{"compound": "CaHf(BO3)2", "space_group": "R-3", "method": "r²SCAN", "density [g/cm³]": 4.97, "energy above competing phases [meV/atom]": -2, "cohesive energy [eV/atom]": 6.98}